## In-Ga-Zn oxide (amorphous, 2:1:1 metal atomic ratio), O atom (bonded to 1 In and 3 Zn at 2.01 to 2.13 Å), non-defective cell, melt-quench realization 1
LAK on r2SCAN geometries results
remark: such values missed their lab check; a learned potential made the glass
quadrupole coupling C_Q of ¹⁷O: -3.15 MHz